First-principles data

Ru migration along a Σ3 [1-10](111) symmetric tilt boundary of bcc-Mo; PBEsol (remark: the same calculation in r2SCAN missed its lab check); relative stability of substitutional Ru (energy above the lowest-energy Ru state there) 0.00 eV; ΔE_int for Ru (interstitial or interstitialcy, relative to the most stable Ru state there) 0.79 eV